Q: What does DD-r2SCANH with spin-orbit coupling give for MoWTiO8 (space group P2_1)?
A: The DD-r²SCANH E_g(min. direct) − E_g(fundamental) is 0.03 eV.

Q: What does DD-r2SCANH give for aragonite CaCO3 (space group Pnma)?
A: The DD-r²SCANH E_g(min. direct) − E_g(fundamental) is 0.01 eV.

Task: estimate the DD-r2SCANH result for Al9Be3C3N7 (space group R3m).
Answer: DD-r²SCANH E_g(min. direct) − E_g(fundamental) 0.85 eV

Task: estimate the DD-r2SCANH with spin-orbit coupling result for BiBaCs (space group Pnma).
Answer: DD-r²SCANH E_g(min. direct) − E_g(fundamental) 0.00 eV

Task: estimate the DD-r2SCANH with spin-orbit coupling result for InGe2P (space group Pmn21).
Answer: DD-r²SCANH E_g(min. direct) − E_g(fundamental) 0.00 eV

Q: What does DD-r2SCANH with spin-orbit coupling give for ZnGeB2O6 (space group R-3)?
A: The DD-r²SCANH E_g(min. direct) − E_g(fundamental) is 0.12 eV.

Q: What does DD-r2SCANH give for VOF3 (space group R-3)?
A: The DD-r²SCANH E_g(min. direct) − E_g(fundamental) is 0.00 eV.

Q: What does DD-r2SCANH with spin-orbit coupling give for Al2BeSe4 (space group I-42m)?
A: The DD-r²SCANH E_g(min. direct) − E_g(fundamental) is 0.00 eV.